Compound; Space group; Case; Functional; Remark; Result
amorphous indium gallium zinc oxide with an atomic ratio of In:Ga:Zn = 2:1:3; -; "O atom (bonded to 2 In and 1 Zn; 2.95 Å from the defect) at interstitial H (charge -1; as H on metal; nearest metals Zn at 1.7 Å, In at 1.8 Å, Zn at 2.7 Å, Zn at 2.8 Å and Zn at 3.0 Å)"; HSE06 on r2SCAN geometries; "such values missed their lab check; a learned potential made the glass; usually not the lowest form at this charge; includes a lasting rearrangement of the glass"; C_Q(¹⁷O) 4.48 MHz
WC; P-6m2; WC-type structure, in tension along [2-1-13], other stresses relaxed; r2SCAN meta-GGA; -; "strain perpendicular to both the pulling direction and [01-10] at 1% axial extension -0.2 %; strain perpendicular to both the pulling direction and [01-10] at 2.5% axial extension -0.4 %; strain perpendicular to both the pulling direction and [01-10] at 5% axial extension -0.8 %; strain perpendicular to both the pulling direction and [01-10] at 7.5% axial extension -1.2 %; strain perpendicular to both the pulling direction and [01-10] at 10% axial extension -1.5 %; strain perpendicular to both the pulling direction and [01-10] at 12.5% axial extension -2.0 %"
SiBrI2 on the Sc/Si-terminated ScSi(010) surface (c < a < b setting); -; -; rev-vdW-DF2; some starts fell apart, so it may be short-lived; "shortest Si–Sc bond length between adsorbate and surface 2.71 angstrom; shortest I–Sc bond length between adsorbate and surface 2.92 angstrom; d_Br–Si of the adsorbed species 2.31 angstrom; length of the longest Si-I bond within the adsorbed species 2.81 angstrom"
2H-aluminum nitride; -; S_N–Si_Al center, charge 0, atom: S with 3 Al at 2.20 to 2.24 Å and 1 Si at 2.50 Å, part of the defect; HSE06 ΔSCF on r2SCAN geometries; such values missed their lab check, which had only other elements; S 2p BE shift referenced to the sulfur-on-nitrogen defect with charge +1 -0.94 eV
reaction of adsorbed Al(CH3) with adsorbed H to form adsorbed Al and adsorbed CH4 on Rh(100); -; -; RPBE//rev-vdW-DF2; -; energy barrier measured from the isolated adsorbed reactants 1.50 eV
bare Ni(111); -; ordered monolayer of the sulfonic acid C4H10O3S (R-SO3H → RSO3* + ½ H2, R = butyl), 3.21 molecules per nm², 1 per cell; r2SCAN+rVV10 on rev-vdW-DF2 geometries; not checked against measurements; "reaction energy per molecule relative to the uncoated surface and gas-phase molecules (negative = favorable) -1.78 eV; WF of the uncoated surface 5.01 eV"
fully passivated Ge(100)-2×1 with one SH on each dimer atom along one side of the row and one H on each along the other; -; band of the symmetric C-H stretch of CH3 bonded to Si (3 modes per cell) at the reacting site after the step S-H* + SiMe3(NMe2) → S-SiMe3* + HNMe2, 1.3 nm² cell; r2SCAN+rVV10; the product may have lower forms; "intensity-weighted band centre (harmonic) 3014 cm^-1; anharmonic frequency (Morse estimate) 2887 cm^-1; harmonic vibrational frequency upon H-to-D isotopic substitution 2165 cm^-1"
ordered AlSb0.5As0.5; P-4m2, No. 115; Co_i, an ordered alloy; DD-RSH-CAM; "a lower state may be missing; a charge may not be stable; this method missed its lab check on levels"; "zero-phonon line for electron capture in charge state +2 1.15 eV; relaxation energy E_rel (electron capture, initial charge +2) 0.15 eV; mean phonon energy ħω for electron capture at q = +2 36 meV; Huang–Rhys factor (lower bound) for electron capture in the +2 charge state 4.2; classical barrier height Eb for radiationless electron capture at defect charge +2 1.60 eV; PL peak position for radiative electron capture by the +2 charge state 0.99 eV"
MgZnO2 (Pmc21) with Si on 12.5% of the Mg sites (2.6×10²¹ cm⁻³); -; ordered alloy, periodic array of neutral dopants, at the undoped r2SCAN lattice, no spin-orbit coupling; LAK on r2SCAN geometries; "the same calculation in HSE06 missed its lab check; the Fermi level is uncertain"; "EF relative to the VB edge 4.768 eV; doping-induced increase in optical bandgap 1.947 eV"
fluorite calcium fluoride; -; interstitial K (K_i) diffusion, path: the lowest for long-range travel, charge +1; HSE06 hybrid DFT; not checked against measurements; "Em 2.18 eV; pressure derivative of the migration barrier, dE_m/dP 9.2 Å3; minimum ∂Em/∂ε_biax over orientations, (001) plane, tensile strain positive -86 meV/%; maximum ∂Em/∂ε_biax over orientations, (001) plane, tensile strain positive -63 meV/%; smallest signed change in migration barrier per unit tensile strain over all orientations, uniaxial stress along [110] -81 meV/%; max. dE_m/dε over orientations (uniaxial stress ∥ [110], tensile ε > 0) 48 meV/%"
amorphous form of Ga2O3; -; "O atom (bonded to 3 Ga; 2.90 Å from the defect) at an O vacancy holding one H (charge -1; as H on metal; the missing O was bonded to 3 Ga; nearest metals Ga at 1.7 Å, Ga at 1.9 Å, Ga at 2.1 Å, Ga at 3.1 Å and Ga at 3.3 Å)"; r2SCAN meta-GGA; "not checked against measurements; a learned potential made the glass; metals trap two of the electrons; includes a lasting rearrangement of the glass; without the cell's charged background, about 0.2 eV higher per unit of positive charge; with the core hole its sign may differ"; "initial-state O 1s core-level shift (CLS) from the mean O binding energy in the defect-free film -0.60 eV; O 1s binding energy shift without final-state effects, relative to the same atom in the absence of the defect 0.01 eV"
amorphous As2Se3 network; -; reaction As-Se + HCl → As-Cl + H-Se of one molecule with one As-Se bond, at one 2.42 Å bond picked for a low transition state, with the attacked As bonded to 3 Se, and the leaving Se to 2 As at an angle of 105° to the bond; PBE0-D3(BJ) on r2SCAN+rVV10 geometries; "not checked against measurements; a learned potential made the glass"; reactant complex energy with respect to the isolated molecule and the empty glass -0.43 eV